When B in place of one Ti atom 3.8 Å below the Si/Ti-terminated Ti5Si3(0001) surface (B relaxes off the site) is calculated with RPBE on rescaled rev-vdW-DF2 geometries (remark: the same calculation in rev-vdW-DF2 missed its lab check on pure metals), the ΔE_sub (B from BH3(g) − 3/2 H2(g), Ti to Ti(s)) is 2.16 eV.